DFT-PBEsol run on VIr2Zn (space group P4/mmm), at 8 GPa finished: theoretical Eg = 0.00 eV